DFT results

We ran optB88-vdW//rev-vdW-DF2 on H* on EtCp-precovered Ru(10-15) (2.4 EtCp/nm²) (supercell area of 1.69 nm²) (remark: the same calculation in rev-vdW-DF2 missed its lab check on clean surfaces) and found that its formation energy referenced to gas-phase H2 is -0.46 eV. When the reaction InCl3(g) → InCl2* + Cl* (dissociative adsorption) at the two atoms of one dimer (bare Si and bare Si) on otherwise H-covered Si(001)-2×1 (2.36 nm² cell) is calculated with r2SCAN+rVV10 (remark: this method missed its lab check on barriers; a lower path may exist; no saddle was found), the activation barrier (from the start of the path) is 0.00 eV. When a regular In-O bond near the interface of amorphous Al2O3 on bixbyite In2O3(001) (0.3 Å into the amorphous Al2O3 from interface 1, total charge 0, reaction: In-O + H2 → In-H + H-O) is calculated with r2SCAN+rVV10 + transition-state theory with a kT/h prefactor (remark: one path at one site in one model; the bonds that change differ from those named; the products have a lower arrangement; not checked against measurements), the zero-point-corrected log10 of the reverse reaction rate in s⁻¹ at 125 °C is 5.9 and the zero-point-corrected log10 of the reverse reaction rate in s⁻¹ at 400 °C is 9.0. When rutile rhodium dioxide is calculated with RPBE//rev-vdW-DF2 (remark: not checked against measurements; open d shells are described poorly without a U), the harmonic formation enthalpy at 298 K relative to solid Rh and gaseous O2 at 1 bar is -0.593 eV atom⁻¹. When MoO2Cl2 adsorbed on a full inhibitor layer of 2,2,6,6-tetramethyl-3,5-heptanedione (enol) (bound by Hthd → C11H19O2* + ½ H2; 1.3 per nm²), less one molecule per cell, on bare Mo(110) (1.54 nm² cell) is calculated with r2SCAN+rVV10, the shortest O–Mo distance between the molecule and the surface (O in the molecule, Mo in the surface) is 2.02 Å, the smallest adsorbate–substrate Mo–Mo separation is 2.54 Å, the h(Mo) of the precursor above the uppermost heavy atom of the unperturbed layer is -2.4 Å and the net Bader charge of the adsorbed molecule is -2.29 e. We ran RPBE//r2SCAN+rVV10 on the removal of one surface atom as SiF4(g) on initially bare β-Si3N4(10-10), after replacing 3.0 N per nm² by 3 F each (1.32 nm² cell) (remark: not checked against measurements; a rebuilt layer, which a real surface needn't reach; an upper bound) and found that its energy of removal at the most favourable site found, using surface ligands where any are needed is 4.71 eV. We ran transition-state theory on r2SCAN+rVV10 on MoCl5 adsorbed on a full inhibitor layer of 3-hexyne (bound by hexyne + H* → C6H11*; 2.5 per nm²), less one molecule per cell, on a-HfO2 (6.7 OH/nm²) (lateral cell area 1.19 nm², under 10 Pa of gas) (remark: not checked against measurements; one patch of a glass that a learned potential made; with estimated vibrations) and found that its log10 of the fractional coverage of physisorbed or chemisorbed intact molecules in equilibrium with the gas at 400 °C, not counting reactions is -1.9. When the reaction [C6H5N]H* + AlMe3 → [C6H5N]AlMe2* + CH4 (AlMe3 = trimethylaluminium) at a full inhibitor layer of aniline (bound by aniline + OH* → C6H6N* + H2O; 4.5 per nm²) on a-Al2O3 (7.2 OH/nm²) (surface cell area 1.11 nm²) is calculated with optB88-vdW//r2SCAN+rVV10 (remark: not checked against measurements; one patch of a glass that a learned potential made; the slab has a lower form), the ETS − E(separated reactants) is 1.61 eV, the barrier height measured from the adsorbed state is 2.15 eV, the energy of the adsorbed products relative to the separated reactants is 0.45 eV and the reaction energy from the separated reactants to the separated products is -0.01 eV. We ran ωB97M-V//ωB97X-D3(BJ) on the dissociation of GeH(NH2)2⁺ into GeH(NH2) and NH2⁺ in the gas phase (remark: not checked against measurements) and found that its dissociation energy D_0 is 6.65 eV. We ran r2SCAN-D4//ωB97X-D3(BJ) on the gas-phase ion-pair formation e⁻ + Ni(CO)2(OH2) → Ni(CO)(OH2)⁻ + CO⁺ + e⁻ (remark: not checked against measurements) and found that its thermochemical reaction threshold ΔE(0 K) is 15.05 eV. We ran r2SCAN on S substituting for Si at the coincidence interface of C54 TiSi2(001) with Ta-terminated WC-type TaN(0001) (substituting for Si 1.4 Å from the interface plane, one solute atom per 1.38 nm², matched at 7:19 surface cells, rotated by 4.2°, TaN strained by -1.2% and -1.8%, with a the shortest axis and c the longest) (remark: not checked against measurements; an idealized interface, with no sites tried inside the TaN; the host has moments that may be an artifact) and found that its segregation energy relative to a substitutional site in bulk TiSi2 (negative = favorable segregation) is -0.45 eV. We ran HSE06 on N on O's site next to a vacancy of In in InGaZnO4 (P2/m) (Ga and Zn ordered in rows, charge 0, spin 1, on the In site with 6 O at a mean 2.19 Å and the O site with 1 Ga and 3 In at a mean 2.15 Å, about C1 symmetry, nucleus: Zn with 4 O at 1.94 to 2.19 Å and 1 N at 2.13 Å, 2.13 Å from the atom with the most spin) and found that its eQV_zz/h (⁶⁷Zn) is 12.2 MHz, its asymmetry parameter η is 0.16, its ∫(ρ↑ − ρ↓) dV over the atom's Voronoi cell is 0.054 electrons, its integrated s spin density inside the atomic PAW sphere is 0.012 electrons, its p contribution to the site's PAW-sphere spin magnetisation is 0.019 electrons and its d-projected spin magnetization within the atom's PAW sphere is 0.018 electrons. We ran ωB97M-V without VV10//ωB97X-D3(BJ) on gaseous B(SiH3)3 (name: tris(silyl)borane) (remark: not checked against measurements) and found that its isotropic static electronic polarizability is 15.7 Å^3. When the gas-phase reaction Al(CH3CH(CH2)CH3)2(iPr-amd) → Al(CH3CH(CH2)CH3)(iPr-amd)(CH3) + CH3CHCH2 (iPr-amd: N,N'-diisopropylacetamidinate) is calculated with transition-state theory on PBE0-D3(BJ) with Lindemann falloff (remark: the same calculation in ωB97M-V missed its lab check on main-group rates), the base-10 logarithm of the reaction rate constant in s⁻¹ at 300 °C in N2 at 100 Pa is -8.5. We ran LDA on r2SCAN+rVV10 geometries on a freestanding Hf0.5Zr0.5O2 membrane with (100) faces and 6 cation layers, derived from the monoclinic P21/c polymorph (layer-by-layer Hf/Zr alternation, 1 O per surface exchanged for F (2 F per O) in a 27 Å² cell) (remark: not checked against measurements) and found that its surface energy σ (mean of both faces, relative to the crystal and free HF and H2O at 0 K) is 0.48 J/m2, its energy above the monoclinic bulk (space group P21/c), with HF and H2O referenced to the free molecules at 0 K is 136.1 meV per cation, its oxygen-to-fluorine substitution energy of the bare film per O replaced by 2 F (reactant HF, byproduct H2O, negative if favorable) is -2.467 eV and its magnitude of the vacuum-level offset between the two faces is 0.11 eV. When the breaking of the Si–Cl bond in SiCl3-Cl by aqueous OH⁻ (3 extra explicit H2O, [etchant] = 1 M, associative pathway) is calculated with DLPNO-CCSD(T)/CBS//B3LYP-D4 plus ωB97M-V/SMD solvation (remark: this method missed its lab check), the Gibbs free energy of association of the separated reactants into the reactant complex at 25 °C is 33.6 kJ mol⁻¹, the G(TS1) − G(separated reactants) for Si–O bond formation with H transfer at 25 °C is 56.2 kJ mol⁻¹, the Gibbs free energy of the intermediate (adduct) relative to the separated reactants at 25 °C is -92.0 kJ mol⁻¹, the Gibbs free energy of TS2 (Si–Cl bond cleavage) relative to the separated reactants at 25 °C is -85.8 kJ mol⁻¹ and the relative Gibbs energy of the post-reaction complex (25 °C, separated reactants as zero) is -123.6 kJ mol⁻¹. When an unsupported (001) thin film of I41/amd anatase TiO2 with a thickness of 6 metal-atom layers (2×2 in-plane cell, NH takes the place of 3 of the oxygen atoms per 57 Å² of each surface) is calculated with LDA on r2SCAN+rVV10 geometries (remark: not checked against measurements; sensitive to the arrangement of H), the magnitude of the vacuum-level offset between the two faces is 0.00 eV. When octafluorocyclobutane adsorbed on α-cristobalite SiO2(101) with 4.9 Si-CH3 per nm² (molecular adsorption, coverage 0.61 nm⁻²) is calculated with rev-vdW-DF2//r2SCAN+rVV10 (remark: not checked against measurements), the ΔE_ads (negative means binding) is -0.25 eV. When CF2C(O)CHC(CF3)(O)O adsorbed on Cu(111) is calculated with rev-vdW-DF2, the q_Bader(ads) is -1.92 e, the work function change upon adsorption at one adsorbate per 1.41 nm² is 0.75 eV and the maximum harmonic vibrational wavenumber of the adsorbate is 3068 1/cm. We ran r2SCAN+rVV10//rev-vdW-DF2 on the reaction Co(acac)3(g) + SiH4(g) → CoSi(s) + 9/4 CH3CHCHC(CH3)O(g) + 15/4 CO(g) + 7/2 H2(g) (acac: acetylacetonate) (remark: this method missed its lab check, putting depositions too far uphill) and found that its reaction energy (electronic) is 6.31 eV, its reaction Gibbs energy at 200 °C with all gaseous species at partial pressures of 1 bar is 0.00 eV, its reaction Gibbs energy at 300 °C with all gaseous species at partial pressures of 1 bar is -1.15 eV and its reaction Gibbs energy at 400 °C with all gaseous species at partial pressures of 1 bar is -2.30 eV. When a pair made of Pd on a lattice site and a monovacancy in rhodium (most stable configuration on the diffusion path) is calculated with PBEsol (remark: a rival form or path lies close; this method missed its lab check), the lowest principal value of the force dipole tensor (positive when it dilates the crystal) is -7.1 eV, the middle principal value of the elastic dipole tensor Pij (positive = expands the crystal) is -7.1 eV and the maximum eigenvalue of the elastic dipole tensor Pij (positive = expansive) is -6.6 eV. When the reactant complex of the gas-phase abstraction Ru(C2H5)Cp(CO)2 + H → Ru(CH3CH)Cp(CO)2 + H2 (multiplicity: doublet) is calculated with r2SCAN-D4//ωB97X-D3(BJ) (remark: not checked against measurements), the enthalpy relative to the separated reactants at 298 K is -1.5 kJ mol⁻¹. When gaseous SnCp2 (name: bis(cyclopentadienyl)tin) is calculated with ωB97M-V without VV10//ωB97X-D3(BJ) (remark: not checked against measurements), the isotropic static electronic polarizability is 23.5 Å^3. When the reaction HCOOH* → CHOH* + O* on Ir(111) is calculated with r2SCAN+rVV10//rev-vdW-DF2 (remark: not checked against measurements), the reaction energy relative to isolated adsorbed species, without coadsorbate interactions is 0.10 eV. When the reaction Ru(tmm)(CO)3 → Ru(tmm)(CO)2* + CO (Ru(tmm)(CO)3 = tricarbonyl(trimethylenemethane)ruthenium) at a full inhibitor layer of butanethiol (bound by BuSH + OH* → C4H9S* + H2O; 5.6 per nm²), less one molecule per cell, on Cu2O(100) with 5.6 bridging OH/nm² (model of native copper oxide) (lateral cell area 1.43 nm², under 10 Pa of gas) is calculated with transition-state theory on r2SCAN+rVV10 (remark: not checked against measurements; from a constrained structure, not a true saddle; the final products' energy is unknown; with estimated vibrations), the log10 of the net turnover frequency in s⁻¹ at 150 °C, neglecting competing reactions is -40.5, the log10 of the net turnover frequency in s⁻¹ at 250 °C, neglecting competing reactions is -33.0 and the log10 of the net turnover frequency in s⁻¹ at 350 °C, neglecting competing reactions is -27.9. We ran harmonic transition-state theory on optB88-vdW//rev-vdW-DF2 on loss of hydrogen to the surface, cyclo[CH2CH2CH2CH2CH2]* → cyclo[CH2CH2CH2CH2CH]* + H*, on Ni-terminated δ-Ni2Si(100) (axes b < a < c) (remark: the same calculation in rev-vdW-DF2 missed its lab check on barriers) and found that its log10 of the forward rate coefficient in s⁻¹ at 200 °C is 3.2, its log10 of the forward rate coefficient in s⁻¹ at 300 °C is 4.8, its log10 of the forward rate coefficient in s⁻¹ at 400 °C is 5.9, its log10 of the reverse rate coefficient in s⁻¹ per surface site at 300 °C, for unit coverages of the reacting species is 8.5 and its log₁₀ of the surface reaction probability per collision from the gas phase at 300 °C is -4.7. When Sr3Ti2O7 in the Ruddlesden-Popper structure with 1 substitutional Pb on the Sr sublattice per 2-formula-unit cell (stress-free, space group P1, the ideal Ruddlesden-Popper cell's axes a ≤ b, single domain at 0 K and fixed strain) is calculated with LDA (remark: the same calculation in r2SCAN+rVV10 missed its lab check; the cell is polar, so this may be a frozen ferroelectric's response), the secant permittivity along a between ±1 MV/cm is 131, the induced dipole moment per unit volume along a at 1 MV/cm (stiffer bias polarity) is 11.38 μC/cm², the capacitive energy density at an a-axis electric field of 1 MV/cm with the stiffer polarity is 5.24 J/cm³, the ΔPa at E = 1 MV/cm (softer polarity) is 11.62 μC/cm² and the dielectric energy density under 1 MV/cm applied in the more polarizable sense along a is 5.30 J/cm³. When (Zn, V)-codoped w-AlN with Zn on 33.3% and V on 16.7% of cation sites (zero external stress, random alloy modelled by one Al24Zn16V8N48 SQS, no domain walls) is calculated with HSE06 (remark: the same calculation in r2SCAN+rVV10 missed its lab check), the 33 component of the piezoelectric strain tensor d is 6.8 pm/V, the 31 component of the piezoelectric strain tensor d is -2.5 pm/V, the 15 component of the piezoelectric strain tensor d is -1.1 pm/V and the piezoelectric strain coefficient d33,f of a laterally clamped film, along c is 4.81 pm/V. When the O-site N dopant in amorphous InGaZnO (In/Ga/Zn = 1/2/1) (on the O site with neighbors Ga (1.84 Å), Ga (1.93 Å), In (2.10 Å) and Zn (2.30 Å) in the pristine host) is calculated with HISS (remark: a learned potential made the glass; not checked against measurements, and a related check on crystals missed; one site in one model), the (+/-) thermodynamic transition level below the conduction band edge is 1.45 eV and the (+/-) thermodynamic transition level above the valence band edge is 2.13 eV. When the band of the symmetric N-C stretch of CH3 bonded to N (mixed with the rock of CH3 bonded to N; one mode per cell) at the reacting site after the step SiMe3(NMe2) → SiMe3* + NMe2* on bare AlN(10-10) (0.9 nm² surface cell) is calculated with PBEsol (remark: not checked against measurements; the product may have lower forms; rough, from few k-points), the IIR per cell (in-plane, x + y) is 31 km/mol. We ran r2SCAN+rVV10 on non-polar orthorhombic (Pbcn) HfO2 with W on 6.25% of the cation sites and compensating vacancies on 3.12% of the cation sites (stress-free, one quasi-random Hf29W2O64 cell) (remark: not checked against measurements) and found that its E − E_Pca2_1 is 44.4 meV per formula unit. When an O atom (bonded to 2 In, 1 Ga and 1 Zn; 2.79 Å from the defect) at an O vacancy (charge 0; the missing O was bonded to 1 In, 1 Ga and 2 Zn; nearest metals Zn at 1.6 Å, In at 1.9 Å, Zn at 2.3 Å, Ga at 2.5 Å and Zn at 3.2 Å) in amorphous In-Ga-Zn oxide (In:Ga:Zn = 1:1:2) is calculated with HSE06 on r2SCAN geometries (remark: such values missed their lab check; a learned potential made the glass; it may ionize in a larger cell; includes a lasting rearrangement of the glass), the ¹⁷O quadrupole coupling constant (C_Q) is -4.51 MHz.